{"formula": "Cs4SeS4", "sg": "P-43m, no. 215", "case": "under biaxial strain of +4.5% in the (111) plane, other dimensions fixed", "xc": "GGA-PBEsol", "lowest q = 0 optical phonon frequency ν_opt (minus sign if imaginary) [cm-1]": 23.58, "ε∞ (isotropic average)": 4.096, "static refractive index n(0) averaged over directions": 2.024}
{"formula": "KCdSb", "sg": "P4/nmm", "case": "-3% biaxial strain in the (001) plane", "xc": "GGA-PBEsol", "atomic volume [Å³/atom]": 30.1}